C2H4 on chlorinated monoclinic HfO2(-111) with 2.3 singly coordinated (terminal) and 6.9 bridging Cl per nm², not dissociated, surface concentration 0.76E14 cm-2 by ωB97M-V//r2SCAN+rVV10 (remark: not checked against measurements) → adsorption energy (negative if bound) -0.29 eV
AlN(0001) with 3 OH + 1 H2O per four top-layer Al atoms, one on each, etch step *Al + *OH + HCl(g) → *Al-Cl + H2O(g) (HCl turning OH into H2O), lateral cell size: 1.00 nm² by RPBE//r2SCAN+rVV10 (remark: not checked against measurements; a higher saddle may lie on the way; includes a rearrangement after desorption; other bonds change too; the polar slab has an unscreened field; the saddle covers only a later part of the step; the saddle may be that of another motion; the surface is metastable, as it has a lower form) → overall barrier (largest rise from any state to a later one, desorption included) 0.83 eV
amorphous In-Ga-Zn oxide (In:Ga:Zn = 2:1:3), O atom (bonded to 1 In, 1 Ga and 2 Zn; to 2 In and 2 Zn without the defect; 3.79 Å from the defect) at an O vacancy (charge +2; the missing O was bonded to 1 In and 3 Zn; nearest metals Zn at 1.9 Å, Zn at 2.1 Å, In at 2.5 Å, Zn at 2.6 Å and Zn at 3.1 Å) by HSE06 on r2SCAN geometries (remark: such values missed their lab check; a learned potential made the glass) → quadrupole coupling C_Q of ¹⁷O -2.49 MHz
the transition state of the gas-phase ligand exchange SiH2(CH3)(N(CH3)2) + AlH3 → SiH3N(CH3)2 + AlH2(CH3), singlet path by ωB97X-D3(BJ) → Si-C distance (breaking bond) 2.29 Å, Si-C Mayer bond order (breaking bond) 0.49, Al-H distance (breaking bond) 1.67 Å, Al-H Mayer bond order (breaking bond) 0.44, Si-H distance (forming bond) 1.67 Å, Si-H Mayer bond order (forming bond) 0.42
near-interface V_O–Cl complex for SiO2 on Si0.75Ge0.25(001) pseudomorphically strained to Si, depth in Si0.75Ge0.25 = 0.3 Å, relative to interface 1 by HSE06 (remark: one site in one model) → net spin moment (charge state -1) 0.00 μB, length of the Cl atom's shortest bond, to Si (charge state -1) 2.210 Å, intrinsic atomic orbital (IAO) charge of the Cl atom (charge state -1) -0.39 e
tetragonal rutile tin dioxide, (Ga(Sn) + H(i)) complex, charge +1, spin 1/2, about C1 symmetry, nucleus: O with 2 Sn at 2.18 Å, 1 Ga at 2.25 Å and 1 H at 2.45 Å, with the most spin by r2SCAN on HSE06 geometries (remark: in a test radical the isotropic part was over 25% off the all-electron value) → isotropic ¹⁷O hyperfine coupling a -84.2 MHz, axial ¹⁷O hyperfine coupling b (A∥ = a + 2b) -106 MHz
ordered Hf0.5Zr0.5O2 (Pc), (Al(Hf) + N(O)) complex, polar orthorhombic phase, Hf and Zr in alternate (001) planes, charge +3, spin 1/2, on the O site with 2 Hf and 1 Zr at a mean 2.11 Å, about C1 symmetry, nucleus: N with 2 O at 1.32 to 1.34 Å and 1 Al at 1.94 Å, part of the defect and with the most spin by HSE06 → principal ¹⁴N hyperfine value (smallest in size) 8.11 MHz, principal ¹⁴N hyperfine value (middle in size) 9.38 MHz, principal ¹⁴N hyperfine value (largest in size) 115 MHz, core-polarization part of the isotropic ¹⁴N hyperfine coupling -34.4 MHz
reconstructed a-SiO2 surface with OH, further modified with 0.7 HF per nm², recoil ejection of Si(OH)2 from the surface, surface-normal impulse toward the vacuum on all of Si(OH)2, linked to the slab by 2 Si–O bonds, its Si located 2.52 Å below the uppermost atom, 1.45 nm² cell at 0 K by HSE06 on r2SCAN geometries (remark: not checked against measurements; a learned potential made the glass) → frozen-atom removal energy (to take neutral Si(OH)2 far away with every atom frozen) 10.83 eV
bare InAs(001)-β2(2×4), reaction AsH3(g) → AsH2* + H* (dissociative adsorption; AsH2 goes to the In atom and H to the As atom) at a threefold atom at the trench's edge and the dimer atom that it bears (bare In and bare As), 2.96 nm² simulation cell by transition-state theory on HSE06-D3(BJ)//r2SCAN+rVV10 (remark: r2SCAN+rVV10 missed its lab check on barriers) → log10 of the rate of crossing the barrier in s⁻¹ (from the gas at 1 Torr, per free site, 400 °C) -0.2, log10 of the rate of crossing the barrier in s⁻¹ (from the gas at 1 Torr, per free site, 550 °C) 0.4, log10 of the rate of crossing the barrier in s⁻¹ (from the gas at 1 Torr, per free site, 700 °C) 0.8, log10 of the rate constant of crossing the barrier in s⁻¹ (from the adsorbed state, 400 °C) 4.5, log10 of the rate constant of crossing the barrier in s⁻¹ (from the adsorbed state, 550 °C) 5.9, log10 of the rate constant of crossing the barrier in s⁻¹ (from the adsorbed state, 700 °C) 6.8
N2O(ads) → NO(ads) + N(ads) on Rh(111) at an O precoverage of 9.9 nm⁻², periodic surface cell of 1.01 square nanometres by optB88-vdW//rev-vdW-DF2 (remark: the same calculation in rev-vdW-DF2 missed its lab check on clean surfaces' barriers; the barrier may be far too high, as the path may not begin at the reactant's lowest pose; the layer rearranges into a higher form than its reference, and a lower one may exist; the search may have missed a lower arrangement of the layer; the saddle is mainly another motion than the bond's breaking) → activation barrier from the adsorbed reactant 1.53 eV, energy of the transition state relative to the gas-phase reactant 1.23 eV
ruthenium aluminide (Pm-3m), K(Ru) defect by r2SCAN → Bader charge of K 0.46 e, magnetic moment of K 0 μB, relaxation volume 14.9 Å³, shortest K-Al distance 2.82 Å, shortest K-Ru distance 2.97 Å
4H-SiC (P63mc), Cl on C's site next to Si on C's site, 4H polytype, charge +2, spin 1/2, on the hexagonal site of C and the quasi-cubic site of C, about Cs symmetry, nucleus: C with 4 Si at 1.87 to 1.89 Å, 4.38 Å from the atom with the most spin by HSE06 → principal ¹³C hyperfine value (smallest in size) 22.9 MHz, principal ¹³C hyperfine value (middle in size) 23.0 MHz, principal ¹³C hyperfine value (largest in size) 27.8 MHz, core-polarization part of the isotropic ¹³C hyperfine coupling -1.13 MHz
the reactant complex of the gas-phase ligand exchange Ta(CH3)3Cl2 + AlCl3 → Ta(CH3)2Cl3 + Al(CH3)Cl2, singlet by ωB97X-D3(BJ) → Ta-C distance (bond that the reaction breaks) 2.15 Å, Ta-C Mayer bond order (bond that the reaction breaks) 1.17, Al-Cl distance (bond that the reaction breaks) 2.18 Å, Al-Cl Mayer bond order (bond that the reaction breaks) 0.88, Ta-Cl distance (bond that the reaction forms) 2.80 Å, Ta-Cl Mayer bond order (bond that the reaction forms) 0.35
bare rutile TiO2(110), ordered monolayer of the thiol C12H23F3S (R-SH → RS* + H*, R = 12,12,12-trifluorododecyl, H* on a surface anion), molecular coverage 2.61 nm⁻², 1 per periodic cell by rev-vdW-DF2 (remark: not checked against measurements; sensitive to the slab's thickness) → reaction energy per molecule (from the uncoated surface and the gas, negative if favourable) -1.85 eV, reaction energy per area (from the uncoated surface and the gas, negative if favourable) -4.8 eV/nm²
Al3Hf (I4/mmm), TiAl3-type (D0_22), 0.2 at.% Hf-rich by RPBE + dilute-defect thermodynamics (remark: the same calculation in r2SCAN missed its lab check on diffusion in compounds) → effective activation energy at 300 °C of diffusion by the Al vacancy, formation plus migration (along c) 2.79 eV, effective activation energy at 300 °C of diffusion by the Al antisite-vacancy pair, formation plus migration (along c) 9.47 eV, effective activation energy at 300 °C of diffusion by the Hf antisite-vacancy pair, formation plus migration (along c) 3.01 eV, effective activation energy at 300 °C of diffusion by the Al interstitial, formation plus migration (along c) 2.50 eV
short-circuited Ru(0001)/HfO2(111)/Ru(0001) capacitor with a polar Pca2_1 film, 6 cation planes thick, hcp Ru strained to fit the film, abrupt single-domain model, polarization counted from cubic fluorite, with 1/2 O removed and 1/2 N added for each outermost cation at its top interface, polarized away from the top interface by PBEsol on r2SCAN+rVV10 geometries (remark: not checked against measurements) → out-of-plane electric field in the film (negative if it opposes the polarization) 1.9 MV/cm
LiF(100) slab, ligand transfer F* + SiCl3(CH3) → Cl* + SiFCl2(CH3), which hands Cl to a top Li atom (originally bonded to 5 F), in-plane supercell area: 1.18 nm2 by RPBE//r2SCAN+rVV10 (remark: r2SCAN+rVV10 missed its lab check on barriers; a lower path may exist) → activation barrier (from the adsorbed state) 0.94 eV, transition-state energy (relative to the separated reactants) 1.22 eV, reverse barrier (from the adsorbed products) 0.13 eV
amorphous mixed oxide of indium, gallium and zinc in the atomic proportions 10:1:1, O atom (neighbours Ga at 1.84 Å (which has 4 O), In at 2.02 Å (6 O), In at 2.10 Å (6 O); 2.98 Å from the defect) at an O vacancy (charge 0; the missing O was bonded to 2 Ga and 1 Zn; nearest metals Ga at 1.5 Å, Ga at 1.7 Å, Zn at 2.1 Å, Ga at 3.2 Å and In at 3.5 Å) by r2SCAN with a full core hole (remark: such values missed their lab check; a learned potential made the glass; it may ionize in a larger cell) → shift of the onset of the O K-edge absorption (relative to the same atom without the defect) -0.41 eV, shift of the centroid of the O K-edge absorption (relative to the same atom without the defect) 0.41 eV
amorphous indium gallium oxide with an atomic In:Ga ratio of 1:2, O atom (bonded to 1 In and 2 Ga; 3.58 Å from the defect) at interstitial H (charge -1; as a hydroxyl; nearest metals Ga at 2.5 Å, In at 2.6 Å, Ga at 2.8 Å, In at 2.9 Å and Ga at 2.9 Å) by LAK on r2SCAN geometries (remark: such values missed their lab check; a learned potential made the glass; metals trap two of the electrons, and in HSE06 such forms are almost never as stable as charge +1; includes a lasting rearrangement of the glass) → quadrupole coupling C_Q of ¹⁷O 5.01 MHz
inward N diffusion at the C54 TiSi2(131) surface with Si/Ti termination, axes a < b < c, the most weakly bound atom of an adsorbed layer of 5.4 N atoms/nm² (4 per cell), with the others left on the surface, from its most stable site up to 2.15 Å deep to that 2.15 to 4.3 Å deep by RPBE + harmonic transition-state theory on rescaled rev-vdW-DF2 geometries and vibrations (remark: not checked against measurements; metastable, as a structure with a displaced host atom lies lower) → log10 of the rate constant in s⁻¹ (200 °C) -7.2, log10 of the rate constant in s⁻¹ (300 °C) -3.7, log10 of the rate constant in s⁻¹ (400 °C) -1.2
gaseous YCp2H, name: bis(cyclopentadienyl)hydridoyttrium by B2GP-PLYP-D3(BJ)//ωB97X-D3(BJ) (remark: not checked against measurements) → vertical ionization energy 8.23 eV, adiabatic ionization energy (the cation is rearranged) 7.04 eV, adiabatic electron affinity 0.25 eV, anion vertical detachment energy 0.36 eV
surface step Ni(CH3N(CH3)CH2CHN(CH3)CH3)Cl2* → NiCl2* + CH3N(CH3)CH2CHN(CH3)CH3* on the Ni(111) surface by harmonic transition-state theory on rev-vdW-DF2 (remark: this method missed its lab check on barriers; the barrier may be far too high, as the path may not begin at the reactant's lowest pose) → log10 of the forward rate constant in s⁻¹ (200 °C) 3.2, log10 of the forward rate constant in s⁻¹ (300 °C) 4.9, log10 of the forward rate constant in s⁻¹ (400 °C) 6.1, log10 of the backward rate constant in s⁻¹ (300 °C, per site at unit coverages) 5.1
reactant complex of the gas-phase abstraction Rh(EtCp)(CO)2 + Br → Rh(cyclo[C(CHCH3)CHCHCHCH])(CO)2 + HBr, total electron spin 1/2 by ωB97M-V//ωB97X-D3(BJ) (remark: not checked against measurements) → enthalpy at 298 K relative to the separated reactants -110.3 kJ/mol
amorphous InGaZnO4 of low density (5.53 g/cm³), H atom (neighbours Zn at 1.64 Å (which has 2 O), In at 2.01 Å (4 O); nearest O at 2.74 and 2.80 Å) at an O vacancy holding one H (charge 0; as H on metal; the missing O was bonded to 1 In and 2 Zn; nearest metals Zn at 1.5 Å, Zn at 2.2 Å, In at 2.3 Å, Ga at 3.0 Å and Zn at 3.4 Å) by HSE06 on r2SCAN geometries (remark: not checked against measurements; a learned potential made the glass; it may ionize in a larger cell; this form is never the stable one in HSE06) → isotropic ¹H hyperfine coupling 128 MHz, principal ¹H hyperfine value (smallest in size) 120 MHz, principal ¹H hyperfine value (middle in size) 122 MHz, principal ¹H hyperfine value (largest in size) 141 MHz
SiH3SiHSiH3 on the Si-terminated IrSi(011) surface (axes b < a < c) with a precoverage of 7.6 Si per nm², periodic surface cell of 1.57 square nanometres by RPBE//rev-vdW-DF2 (remark: the same calculation in rev-vdW-DF2 missed its lab check on clean surfaces) → formation energy (against SiH4(g) and H2(g)) -0.02 eV
AlH(CH3)2 on Al/Co-terminated CoAl(110) with 14.3 preadsorbed Al atoms/nm², periodic surface cell of 0.91 square nanometres by RPBE//rev-vdW-DF2 (remark: the same calculation in rev-vdW-DF2 missed its lab check on clean surfaces; it may split as it lands; an adsorbed state may be short-lived) → change in adsorption energy from the clean surface (positive if weaker) 0.62 eV
zinc-blende gallium phosphide (F-43m), W(Ga) defect, charge +1, spin 1, about Td symmetry, nucleus: W with 4 P at 2.36 Å, part of the defect and with the most spin by HSE06 (remark: transition-metal guests' couplings missed their lab check; much of the isotropic part may be the PAW potential's error; the PAW potential made test molecules' isotropic parts too large; the orbital term is left out, and may be large; the isotropic part lacks core polarization; in a test radical the isotropic part was over 25% off the all-electron value) → principal ¹⁸³W hyperfine value (smallest in size) -55.5 MHz, principal ¹⁸³W hyperfine value (middle in size) -55.5 MHz, principal ¹⁸³W hyperfine value (largest in size) -55.5 MHz
splitting of Si3H8* into SiH3SiH2* + SiH3* on the mixed silicon/titanium-terminated Ti5Si3(0001) surface by r2SCAN+rVV10//rev-vdW-DF2 (remark: the same calculation in rev-vdW-DF2 missed its lab check; run without spin, with rev-vdW-DF2's change with spin added; the program warned about an electronic state; it probably has a faster way to split; no saddle, as the path falls straight to the products; the top lies below the separated reactants or products) → energy of the proposed path's top above the adsorbed reactant -0.04 eV, energy of the proposed path's top relative to the gas-phase reactant -2.78 eV
nickel monosilicide (Pnma), tungsten atoms randomly occupying nickel lattice sites, 12.0 defects per 100 lattice sites, i.e. 24% of the Ni sublattice by PBEsol (remark: a cell changed shape, which a film might not allow) → density 7.65 g/cm³, volume change from the perfect crystal with as many sites (uncertain by 0.5 points or more) 7.1 %
amorphous In-Ga-Zn oxide (In:Ga:Zn = 1:1:4), O atom (neighbours Ga at 1.84 Å (which has 4 O), Zn at 2.00 Å (4 O), Zn at 2.05 Å (4 O), In at 2.37 Å (4 O); 2.57 Å from the defect) at an O vacancy with one H 3.0 Å away (charge -1; as H on metal; the missing O was bonded to 1 In and 2 Zn; the metals nearest to the vacant site are In at 1.5 Å, Zn at 1.7 Å, Zn at 2.6 Å, Ga at 3.1 Å and Zn at 3.1 Å) by LAK on r2SCAN geometries (remark: such values missed their lab check; a learned potential made the glass; metals trap two of the electrons, and in HSE06 such forms are almost never as stable as charge +1) → quadrupole coupling C_Q of ¹⁷O -2.85 MHz, field-gradient asymmetry η 0.60
Ag (Fm-3m), Mn on Ag's site next to a vacancy of Ag, in the lowest form on its migration path by r2SCAN (remark: a rival form or path lies close; the same calculation in PBEsol missed its lab check) → lowest principal value of the elastic dipole (positive if it expands the crystal) -4.5 eV, middle principal value of the elastic dipole (positive if it expands the crystal) -4.3 eV, highest principal value of the elastic dipole (positive if it expands the crystal) -4.3 eV
Si(100)-2×1 fully terminated by H–Si–Si–H dimers, reaction Si-H* + InCp → Si-In* + CpH (ligand exchange on a hydrogen-ended surface), computational cell spanning 1.18 nm^2 by r2SCAN+rVV10 → H-C distance at the transition state (a bond that the reaction forms) 1.43 Å, In-Si distance at the transition state (a bond that the reaction forms) 3.00 Å, Si-H distance at the transition state (a bond that the reaction breaks) 1.79 Å, In-C distance at the transition state (a bond that the reaction breaks, shortest of 5) 2.76 Å, In-C distance at the transition state (a bond that the reaction breaks, longest of 5) 3.64 Å, lower bound on the transition state's imaginary frequency 932 cm-1